Li₄NiCuN₂ (P-3m1, no. 164), (10-10) surface by DFT (r2SCAN) → work function Φ 2.09 eV
Nb₂Mn₃Be (P6₃/mmc, no. 194), (10-10) surface by DFT (r2SCAN) → work function Φ 4.31 eV
Cr₅Si₃ (I4/mcm, no. 140), (110) surface by DFT (r2SCAN) → work function Φ 4.84 eV
LiMn2Ga (F-43m), (110) surface by DFT (r2SCAN) → work function Φ 4.13 eV
Tl₂SnS₂ (P-3m1, no. 164), (10-13) surface by DFT (PBEsol) → work function Φ 3.83 eV
epsilon-Fe2N (P-31m), (10-11) surface by DFT (r2SCAN) → work function Φ 3.85 eV
Mn₄GaSb (P-6m2, no. 187), (11-20) surface by DFT (r2SCAN) → work function Φ 4.48 eV
TiV₂C (P4/nmm, no. 129), (110) surface by DFT (r2SCAN) → work function Φ 4.24 eV